Simulation summary

Formula, Case, Method, Remark, Mixing enthalpy ΔH_mix with respect to SrFI and BaFI in the same 2D structure [meV/atom]
BaF4I4Sr3, sheet, MACE-MPA-0 (machine-learned potential), doubtful: the cell and its end members may not have kept one structure, 7.974